Calculated properties

Calculations on CuI* + B* → Cu* + BI* on Cu(111) with optB88-vdW//rev-vdW-DF2 (remark: this method puts whole depositions too far uphill) yield a reaction energy relative to isolated adsorbed species, without coadsorbate interactions of -0.32 eV.
Calculations on the reaction [C6H5N]H* + Hf(NMe2)4 → [C6H5N]Hf(NMe2)3* + HNMe2 (Hf(NMe2)4 = tetrakis(dimethylamido)hafnium) at a full inhibitor layer of aniline (bound by aniline → C6H6N* + ½ H2; 4.5 per nm²), less one molecule per cell, on bare TiN(100) (1.78 nm² cell) with rev-vdW-DF2//r2SCAN+rVV10 (remark: not checked against measurements) yield an energy of the adsorbed products relative to the separated reactants of 1.04 eV and a ΔEr for non-interacting reactants going to non-interacting products of 1.55 eV.
Calculations on the surface reaction OBO_ads → BO_ads + O_ads on single-crystal Ru(101̄5) with RPBE//rev-vdW-DF2 (remark: not checked against measurements) yield a reaction energy relative to isolated adsorbed species, without coadsorbate interactions of -0.29 eV.
With r2SCAN+rVV10//rev-vdW-DF2, we obtain for the reaction RhH* → Rh* + H* on Si-terminated MnP-type RhSi(011) (axes b < a < c) (remark: this method puts whole depositions too far uphill) a reaction energy relative to isolated adsorbed species, without coadsorbate interactions of 0.20 eV.
Calculations on the reaction Mo(CO)6 → Mo(CO)5* + CO* at a full inhibitor layer of butanoic acid (bound by nPrCOOH → C4H7O* + O* + ½ H2; 3.9 per nm²) on bare (110) face of molybdenum (lateral cell area: 1.54 nm²) with optB88-vdW//r2SCAN+rVV10 (remark: not checked against measurements; the inhibitors move aside, over an unknown barrier) yield an energy of the adsorbed products relative to the separated reactants of -0.23 eV.
With r2SCAN+rVV10//rev-vdW-DF2, we obtain for the C₂H₄(a) → 2 CH₂(a) step on a tetragonal MoSi₂(112) slab with Si termination (remark: not checked against measurements) a reaction energy relative to isolated adsorbed species, without coadsorbate interactions of 0.08 eV.
With optB88-vdW//rev-vdW-DF2, we obtain for CCHCHC(C)CHC* → CCHCHCCHC* + C* on Rh(111) (remark: not checked against measurements) a reaction energy relative to isolated adsorbed species, without coadsorbate interactions of 0.27 eV.
Calculations on the reaction O-H* + Hf(NMe2)4 → O-Hf(NMe2)3* + HNMe2 (Hf(NMe2)4 = tetrakis(dimethylamido)hafnium) at a full inhibitor layer of acetylacetone (enol) (bound by Hacac + OH* → C5H7O2* + H2O; 3.6 per nm²), less one molecule per cell, on amorphous Al₂O₃ with 7.2×10¹⁴ OH/cm² (lateral cell area: 1.11 nm²) with r2SCAN+rVV10 (remark: not checked against measurements; one patch of a glass that a learned potential made; the separated products may be too high; the slab has a lower form) yield a ΔEr for non-interacting reactants going to non-interacting products of -0.43 eV.
Calculations on the reaction In(CH3)2* → InCH3* + CH3* (decomposition of an adsorbed fragment; the group's CH3 moves to a surface Si atom that is three or more bonds from its site, and its In atom bonds to a surface Si atom that is two bonds from its site) at the two atoms of one dimer (Si-In(CH3)2 and Si-CH3) on Si(001) 2×1 surface without co-adsorbates (2.36 nm² slab cell) with RPBE//r2SCAN+rVV10 (remark: not checked against measurements; the path was followed in a higher electronic state; the surface rearranged as it relaxed) yield a reaction energy of -1.26 eV.
Calculations on the reaction [C2H3O2]* + HfCp2Cl2 → Cl* + [C2H3O2]Hf(C5H5)2Cl (HfCp2Cl2 = dichlorobis(cyclopentadienyl)hafnium) at a full inhibitor layer of acetic acid (bound by AcOH + OH* → C2H3O2* + H2O; 3.4 per nm²) on amorphous SiO₂ with 4.1×10¹⁴ OH/cm² (lateral cell area: 1.45 nm²) with r2SCAN+rVV10 (remark: not checked against measurements; one patch of a glass that a learned potential made; the slab has a lower form) yield a ΔEr for non-interacting reactants going to non-interacting products of 0.36 eV.
With optB88-vdW//rev-vdW-DF2, we obtain for the reaction AlCl* + H* → Al* + HCl* on Al-terminated Al3Ti(110) (remark: this method puts whole depositions too far uphill) a reaction energy relative to isolated adsorbed species, without coadsorbate interactions of 1.64 eV.
Calculations on the reaction Si-O + HBr → Si-Br + H-O of one molecule with one Si-O bond in organosilicate glass (SiCOH) with two methyl groups to three Si (modelled as Si27C18O45H54) (at one 1.64 Å bond picked for a low product, with the attacked Si bonded to 3 O and 1 C, and the leaving O to 2 Si at an angle of 134° to the bond) with r2SCAN+rVV10 (remark: this method missed its lab check on reaction energies; the glass is a bond-switching model) yield a ΔrE relative to the infinitely separated molecule and glass, negative if exoergic of -0.20 eV.
With optB88-vdW//rev-vdW-DF2, we obtain for the surface reaction CH₃O_ads → CH₃_ads + O_ads on single-crystal Ni(111) (remark: not checked against measurements) a reaction energy relative to isolated adsorbed species, without coadsorbate interactions of -0.22 eV.
Calculations on the dissociation of adsorbed CH₂CHCC into adsorbed CHCHCC and H on the Al/Ir-terminated IrAl(110) surface with optB88-vdW//rev-vdW-DF2 (remark: not checked against measurements) yield a reaction energy relative to isolated adsorbed species, without coadsorbate interactions of -0.33 eV.
With optB88-vdW//rev-vdW-DF2, we obtain for the surface reaction Co(CH₃NC(CH₃)NCH₂)(Me-amd)(ads) → Co(Me-amd)(ads) + CH₃NC(CH₃)NCH₂(ads) on CoSi(100) (Co/Si termination) (Me-amd: N,N'-dimethylacetamidinate) (remark: this method puts whole depositions too far uphill) a reaction energy relative to isolated adsorbed species, without coadsorbate interactions of -0.03 eV.
With optB88-vdW//r2SCAN+rVV10, we obtain for the reaction O-H* + HfCp(NMe2)3 → O-Hf(C5H5)(NMe2)2* + HNMe2 (HfCp(NMe2)3 = (cyclopentadienyl)tris(dimethylamido)hafnium) at a full inhibitor layer of methanesulfonic acid (bound by MeSO3H + OH* → CH3SO3* + H2O; 4.2 per nm²) on amorphous HfO₂ with 6.7×10¹⁴ OH/cm² (lateral cell area: 1.19 nm²) (remark: not checked against measurements; a product has no bond to the surface, and might desorb; a surface atom is drawn up, over an unknown barrier; one patch of a glass that a learned potential made) an energy of the adsorbed products relative to the separated reactants of 0.16 eV and a ΔEr for non-interacting reactants going to non-interacting products of 0.14 eV.